Calculated properties

| Compound | Symmetry | System | Functional | N(E) within ~0.2 eV of E$_{F}$ [states/eV per atom] |
|---|---|---|---|---|
| YCuSi | P4/nmm | at 1.5 GPa | TM | 0.381 |
| NbSn$_{2}$S$_{6}$ | C2/m, no. 12 | -3% axial strain in the [001] direction | r2SCAN+rVV10 | 0.210 |